Simulation summary

Compound & System & Theory & Remark & Result \\
\hline
amorphous In-Ga-Zn oxide (In:Ga:Zn = 2:1:3) & Zn atom (bonded to 4 O at 1.88 to 2.09 Å), defect-free, quenched sample 2 & r²SCAN with semicore states & such values missed their lab check; a learned potential made the glass & ⁶⁷Zn quadrupole coupling constant (C_Q) -25.1 MHz \\
Mg/Zr co-substituted wurtzite GaN with cation-site fractions of 16.7% Mg and 16.7% Zr & (0001) film at 0% biaxial strain, one quasi-random Ga32Mg8Zr8N48 cell & DFT (r2SCAN) & not checked against measurements & lattice constant a 3.293 Å; c-axis length 5.224 Å \\